Simulation summary

- wurtzite aluminum nitride in P6₃mc: PBE one-third of the trace of the high-frequency dielectric tensor 4.523, orientationally averaged refractive index in the long-wavelength limit 2.127, signed birefringence (n_ε − n_ω) 0.051; vs experiment: electronic permittivity 4.6, refractive index 2.2
- calcium carbide in P1̄, starting from P1̄ structure 2: PBEsol one-third of the trace of the high-frequency dielectric tensor 4.091, orientationally averaged refractive index in the long-wavelength limit 2.023; vs experiment: CaC2 (phase not stated): refractive index 1.75 (at 589 nm, tetragonal form)
- In₂GaAlP₄ in Cm: r2SCAN+D3(BJ)-ATM one-third of the trace of the high-frequency dielectric tensor 8.966, orientationally averaged refractive index in the long-wavelength limit 2.994
- Tl₃AsSe₂S in Cm, +1.6% strain applied along the [001] axis: PBE (remark: doubtful) one-third of the trace of the high-frequency dielectric tensor 9.504, orientationally averaged refractive index in the long-wavelength limit 3.083
- ordered Mg₀.₂₅Zn₀.₇₅O in I4̄2m, ε_biax = +1.5% in the (001) plane: PBE (remark: doubtful) one-third of the trace of the high-frequency dielectric tensor 4.364, orientationally averaged refractive index in the long-wavelength limit 2.089
- YIn₂N₃ in Immm: PBEsol (remark: doubtful) one-third of the trace of the high-frequency dielectric tensor 10.04, orientationally averaged refractive index in the long-wavelength limit 3.168
- rock-salt RbI in Fm-3m: PBE one-third of the trace of the high-frequency dielectric tensor 2.715, orientationally averaged refractive index in the long-wavelength limit 1.648, signed birefringence (n_ε − n_ω) 0.000; vs experiment: electronic permittivity 2.6 (square of refractive index), refractive index 1.6672 (rock-salt, at 486 nm)
- zinc-blende cadmium sulfide in F4̄3m, ε_biax = -1.5% in the (111) plane: PBE (remark: doubtful) one-third of the trace of the high-frequency dielectric tensor 6.343, orientationally averaged refractive index in the long-wavelength limit 2.519; vs experiment: unstrained CdS (hawleyite, F-43m): refractive index 2.5 (at 589 nm); unstrained CdS (zincblende, F-43m): electronic permittivity 5.27
- ordered AlP₀.₈As₀.₂ in Imm2, -1% strain applied along the [100] axis: PBEsol (remark: doubtful) one-third of the trace of the high-frequency dielectric tensor 8.568, orientationally averaged refractive index in the long-wavelength limit 2.927
- thallium lead iodide in Pm3̄m: PBEsol (remark: doubtful) one-third of the trace of the high-frequency dielectric tensor 7.778, orientationally averaged refractive index in the long-wavelength limit 2.789
- hexagonal lanthanum oxide: PBE one-third of the trace of the high-frequency dielectric tensor 4.823, orientationally averaged refractive index in the long-wavelength limit 2.196, signed birefringence (n_ε − n_ω) -0.018; vs experiment: electronic permittivity 4 (from refractive index squared), refractive index 1.89 (at 2000 nm)
- Li4NBr in P-43m: PBEsol (remark: doubtful) one-third of the trace of the high-frequency dielectric tensor 5.449, orientationally averaged refractive index in the long-wavelength limit 2.334